DFT results

PBE0-D3(BJ) predicts that gaseous [V(nPr)4]2 (remark: a ground state's spin is unsure) has a relative energy of the triplet state (singlet = 0) of 0.0 kJ/mol. r2SCAN-D4//PBE0-D3(BJ) predicts that gaseous LaF has a relative energy of the triplet state (singlet = 0) of -0.2 kJ/mol. ωB97M-V//ωB97X-D3(BJ) gives gaseous WO2 (remark: spin-contaminated) an E_T − E_S of 17.9 kJ/mol. ωB97M-V//ωB97X-D3(BJ) predicts that gaseous Ni(SiHCl2)Cp (remark: a ground state's spin is unsure) has an E_T − E_S of 6.8 kJ/mol. PBE0-D3(BJ)//ωB97X-D3(BJ) gives gaseous Mo(N(CH3)2)3(CH3O) an E_T − E_S of 26.0 kJ/mol. ωB97M(2)//PBE0-D3(BJ) predicts that gaseous Cr(PF3)5 has a relative energy of the triplet state (singlet = 0) of 73.9 kJ/mol. ωB97M-V//PBE0-D3(BJ) predicts that gaseous [V(NEtMe)4]2 (remark: spin-contaminated; a ground state's spin is unsure) has a relative energy of the triplet state (singlet = 0) of 0.2 kJ/mol. ωB97M-V//ωB97X-D3(BJ) predicts that gaseous CoHCl(CO)2(NO) (remark: spin-contaminated) has an E_T − E_S of 27.5 kJ/mol. r2SCAN-D4//PBE0-D3(BJ) gives gaseous Pd(C5Me5)2 (remark: a ground state's spin is unsure) a relative energy of the triplet state (singlet = 0) of 14.0 kJ/mol. PBE0-D3(BJ) predicts that gaseous Ru(CO)3 has a relative energy of the triplet state (singlet = 0) of 32.8 kJ/mol. ωB97M-V//ωB97X-D3(BJ) predicts that gaseous Rh(C2H4)Cp has an E_T − E_S of 27.5 kJ/mol. PBE0-D3(BJ)//ωB97X-D3(BJ) gives gaseous Co(C2H5)I(CO)2(NO) (remark: spin-contaminated) an E_T − E_S of 39.2 kJ/mol. ωB97M-V//ωB97X-D3(BJ) gives gaseous Ru(N(CH3)2)Cl3 an E_T − E_S of 31.5 kJ/mol. PW6B95-D3(BJ)//ωB97X-D3(BJ) predicts that gaseous RuH(CH3)(tmm)(CO)2 (tmm: trimethylenemethane) (remark: a species has a lower, rearranged form) has an E_T − E_S of 18.8 kJ/mol. PBE0-D3(BJ) predicts that gaseous Ni(thd)2 (thd: 2,2,6,6-tetramethyl-3,5-heptanedionato) (remark: a ground state's spin is unsure) has a relative energy of the triplet state (singlet = 0) of 6.1 kJ/mol. r2SCAN-D4//ωB97X-D3(BJ) gives gaseous RuO(dmbd)(CO)2 (dmbd: 2,3-dimethylbutadiene) an E_T − E_S of 22.6 kJ/mol. ωB97M-V//ωB97X-D3(BJ) gives gaseous IrH(acac)(NH2) (acac: acetylacetonate) an E_T − E_S of 30.0 kJ/mol. r2SCAN-D4//PBE0-D3(BJ) predicts that gaseous Ru(nacnac)2 (nacnac: N,N'-dimethyl-2,4-pentanediiminato) (remark: a ground state's spin is unsure) has a relative energy of the triplet state (singlet = 0) of 36.2 kJ/mol. r2SCAN-D4//PBE0-D3(BJ) predicts that gaseous HfMe2 has a relative energy of the triplet state (singlet = 0) of 22.7 kJ/mol. PBE0-D3(BJ)//ωB97X-D3(BJ) gives gaseous Ni(NH2NH)Cp an E_T − E_S of 11.7 kJ/mol. PW6B95-D3(BJ)//ωB97X-D3(BJ) predicts that gaseous MoCpI(CO)2 has an E_T − E_S of 10.0 kJ/mol. PBE0-D3(BJ) predicts that gaseous Ni(dmap)2 (dmap: 1-dimethylamino-2-propoxo) (remark: a ground state's spin is unsure) has a relative energy of the triplet state (singlet = 0) of 7.5 kJ/mol. ωB97M-V//ωB97X-D3(BJ) gives gaseous PtO(CH3)2(cod) (cod: 1,5-cyclooctadiene) (remark: a species has a lower, rearranged form) an E_T − E_S of 39.8 kJ/mol. r2SCAN-D4//PBE0-D3(BJ) predicts that gaseous Ni(triaz)2 (triaz: 1,3-diisopropyltriazenido) (remark: a ground state's spin is unsure; the program warned about an electronic state) has a relative energy of the triplet state (singlet = 0) of 29.1 kJ/mol. ωB97M-V//PBE0-D3(BJ) gives gaseous CoCl(CO)4 (remark: a ground state's spin is unsure) a relative energy of the triplet state (singlet = 0) of 15.8 kJ/mol.